Calculated properties

## Pb₃STeSe in C2/m
r2SCAN+rVV10 results
remark: doubtful: it includes the strain energy of another functional's geometry
E_mix (ref. Pb₃STe₂ and Pb₃SSe₂, both P3̄m1): 14.64 meV atom⁻¹